{"formula": "gaseous GaCl2(dmp)", "case": "name: dichloro(3-dimethylaminopropyl)gallium", "xc": "G0W0@ωB97X-D3(BJ)//ωB97X-D3(BJ)", "remark": "not checked against measurements", "binding energy of occupied level 26, counted from the highest, with levels of like energy grouped [eV]": 29.9}
{"formula": "gaseous SiCl3(NiPr2)", "case": "name: trichloro(diisopropylamino)silane", "xc": "G0W0@ωB97X-D3(BJ)//ωB97X-D3(BJ)", "remark": "not checked against measurements", "binding energy of occupied level 26, counted from the highest, with levels of like energy grouped [eV]": 28.4}